First-principles data

formula; space group; theory; electric field gradient Vzz at S [×10²¹ V/m²]; sulfur electric field gradient (EFG) asymmetry parameter; unsigned quadrupole coupling constant (QCC) of S [MHz]; highest-frequency S NQR line [MHz]
C₁₂H₁₄N₄S₂; P-1; r2SCAN+rVV10; -21.0; 0.87; 35.2; 19.7